DFT results

parallel bilayer of SnS2 midway between AbC AbC and AbC BcA stacking, stacking sequence read from the bottom up, capital letters denote anions by rev-vdW-DF2 (remark: not checked against measurements; sensitive to the choice of valence shells) -> stacking energy relative to AbC AbC 25.17 meV per unit cell, interlayer spacing d (between the facing atomic planes) 3.103 Å
dipolar dissociation (DD) channel e⁻ + SiFClI → I⁻ + [SiFCl]⁺ + e⁻ (gas phase) by B2GP-PLYP-D3(BJ)//ωB97X-D3(BJ) (remark: not checked against measurements) -> thermochemical threshold E_th(0 K) 8.41 eV
electron-attachment-induced fragmentation of vapor-phase SiF(OSiH3) into Si(OSiH3)⁻ and neutral F by B2GP-PLYP-D3(BJ)//ωB97X-D3(BJ) (remark: not checked against measurements) -> thermochemical threshold E_th(0 K) 5.81 eV
gaseous In(allyl)Me2, name: (allyl)dimethylindium by binary-encounter-Bethe (BEB) theory on Hartree-Fock orbitals with an ωB97M-V threshold (remark: not checked against measurements) -> Maxwellian-averaged ionization rate coefficient at an electron temperature of 2 eV 7.1e-16 m³/s, Maxwellian-averaged ionization rate coefficient at an electron temperature of 3 eV 4.6e-15 m³/s, Maxwellian-averaged ionization rate coefficient at an electron temperature of 5 eV 2.6e-14 m³/s, Maxwellian-averaged ionization rate coefficient at an electron temperature of 10 eV 1.3e-13 m³/s